First-principles data

Within PBEsol against the same structure, uranyl sulfate (UO$_2$(SO$_4$)) in P4$_2$/m (compare: structure) is found to have a PBEsol total energy minus that of the lower structure in the attempt's report of 38 meV/atom.
Within PBEsol against the same structure, tribasic sodium phosphate (Na$_3$PO$_4$) in Pmn2$_1$ (compare: structure) is found to have a PBEsol total energy minus that of the lower structure in the attempt's report of 3 meV/atom.
Within PBEsol against the same structure, alpha-lanthanum metaborate (compare: structure) is found to have a PBEsol total energy minus that of the lower structure in the attempt's report of 29 meV/atom.
Within PBEsol against the same structure, NiAs-type rhodium monotelluride (compare: structure) is found to have a PBEsol total energy minus that of the lower structure in the attempt's report of 56 meV/atom.
IrLaP in I4$_1$md (compare: structure) was studied in PBEsol against the same structure, where its PBEsol total energy minus that of the lower structure in the attempt's report equals 27 meV/atom.